DFT results

transition-state theory on PBEsol with r2SCAN+rVV10's prefactor run on adsorbed Mo monomer on graphene (remark: the same calculation in r2SCAN+rVV10 missed its lab check on barriers; assumes that the spin changes freely along the path; functionals disagree on its spin) finished: per-path rate constant for hopping in the lowest-barrier direction at 25 °C = 26000 s⁻¹, per-path rate constant for hopping in the lowest-barrier direction at 100 °C = 740000 s⁻¹, per-path rate constant for hopping in the lowest-barrier direction at 250 °C = 3.4e+07 s⁻¹, per-path rate constant for hopping in the lowest-barrier direction at 400 °C = 2.9e+08 s⁻¹
transition-state theory on PBEsol with r2SCAN+rVV10's prefactor run on Cu/Ru(0001) (single adatom, 1.5% biaxial compression) (remark: not checked against measurements) finished: per-path rate constant for hopping in the lowest-barrier direction at 25 °C = 2.1e+10 s⁻¹, per-path rate constant for hopping in the lowest-barrier direction at 100 °C = 5.2e+10 s⁻¹
transition-state theory on RPBE with r2SCAN+rVV10's prefactor run on Cu/W(110) (single adatom, 3% biaxial compression) (remark: not checked against measurements) finished: per-path rate constant for hopping in the lowest-barrier direction at 25 °C = 7.6e+07 s⁻¹, per-path rate constant for hopping in the lowest-barrier direction at 100 °C = 5.1e+08 s⁻¹, per-path rate constant for hopping in the lowest-barrier direction at 250 °C = 4.6e+09 s⁻¹, per-path rate constant for hopping in the lowest-barrier direction at 400 °C = 1.5e+10 s⁻¹
transition-state theory on RPBE with PBEsol's prefactor run on Au adatom on Pd(111) (remark: the same calculation in r2SCAN+rVV10 missed its lab check on barriers; the slab's magnetism may be an artefact; only a scale, as the barrier is under 3 kT) finished: per-path rate constant for hopping in the lowest-barrier direction at 250 °C = 1.1e+11 s⁻¹, per-path rate constant for hopping in the lowest-barrier direction at 400 °C = 2e+11 s⁻¹
transition-state theory on RPBE with PBEsol's prefactor run on single Cu adatom on a pseudomorphic Cu bilayer on the Rh(111) surface (remark: not checked against measurements; the program warned about an electronic state; the added element's arrangement is assumed; only a scale, as the barrier is under 3 kT) finished: per-path rate constant for hopping in the lowest-barrier direction at 25 °C = 2.2e+11 s⁻¹, per-path rate constant for hopping in the lowest-barrier direction at 100 °C = 3.5e+11 s⁻¹, per-path rate constant for hopping in the lowest-barrier direction at 250 °C = 5.9e+11 s⁻¹, per-path rate constant for hopping in the lowest-barrier direction at 400 °C = 7.9e+11 s⁻¹
transition-state theory on r2SCAN+rVV10 run on Mo self-adatom on Mo(110) with 25 at.% Ge in the outermost layer (remark: not checked against measurements; the added element's arrangement is assumed) finished: per-path rate constant for hopping in the lowest-barrier direction at 25 °C = 0.0065 s⁻¹, per-path rate constant for hopping in the lowest-barrier direction at 100 °C = 5.2 s⁻¹, per-path rate constant for hopping in the lowest-barrier direction at 250 °C = 11000 s⁻¹, per-path rate constant for hopping in the lowest-barrier direction at 400 °C = 720000 s⁻¹
transition-state theory on r2SCAN+rVV10 run on single Cu adatom on Ru_1ML/Cu(111) (pseudomorphic) (remark: not checked against measurements; the adatom is metastable, as it's lower once it enters or rearranges the surface; the adatom is partly embedded, or the surface buckles under it; the slab's magnetism may be an artefact; the added element's arrangement is assumed; the prefactor is assumed, and may be tenfold off) finished: per-path rate constant for hopping in the lowest-barrier direction at 25 °C = 7.0 s⁻¹, per-path rate constant for hopping in the lowest-barrier direction at 100 °C = 2200 s⁻¹, per-path rate constant for hopping in the lowest-barrier direction at 250 °C = 1.7e+06 s⁻¹, per-path rate constant for hopping in the lowest-barrier direction at 400 °C = 7.1e+07 s⁻¹
transition-state theory on PBEsol with r2SCAN+rVV10's prefactor run on single Ru adatom on Sb-substituted Ta(110) (Sb in 1/4 of the top layer) (remark: not checked against measurements; probably depends on the cell's size; the added element's arrangement is assumed) finished: per-path rate constant for hopping in the lowest-barrier direction at 25 °C = 7.9e-07 s⁻¹, per-path rate constant for hopping in the lowest-barrier direction at 100 °C = 0.0042 s⁻¹, per-path rate constant for hopping in the lowest-barrier direction at 250 °C = 75 s⁻¹, per-path rate constant for hopping in the lowest-barrier direction at 400 °C = 17000 s⁻¹
transition-state theory on rev-vdW-DF2 run on a single Cr adatom on bare TiN(111), ending in Ti (remark: the same calculation in r2SCAN+rVV10 missed its lab check on barriers; the program warned about an electronic state; only a scale, as the barrier is under 3 kT) finished: per-path rate constant for hopping in the lowest-barrier direction at 250 °C = 1.5e+11 s⁻¹, per-path rate constant for hopping in the lowest-barrier direction at 400 °C = 2.7e+11 s⁻¹
transition-state theory on RPBE run on a single Cu adatom on Co(0001) with Ir in a quarter of its top layer (remark: not checked against measurements; the added element's arrangement is assumed; only a scale, as the barrier is under 3 kT) finished: per-path rate constant for hopping in the lowest-barrier direction at 100 °C = 1.3e+11 s⁻¹, per-path rate constant for hopping in the lowest-barrier direction at 250 °C = 2.7e+11 s⁻¹, per-path rate constant for hopping in the lowest-barrier direction at 400 °C = 4e+11 s⁻¹
transition-state theory on r2SCAN+rVV10 run on Ir self-adatom on Ir(111) with 25 at.% W in the outermost layer (remark: not checked against measurements; the program warned about an electronic state; the added element's arrangement is assumed) finished: per-path rate constant for hopping in the lowest-barrier direction at 25 °C = 3.7e-05 s⁻¹, per-path rate constant for hopping in the lowest-barrier direction at 100 °C = 0.091 s⁻¹, per-path rate constant for hopping in the lowest-barrier direction at 250 °C = 680 s⁻¹, per-path rate constant for hopping in the lowest-barrier direction at 400 °C = 95000 s⁻¹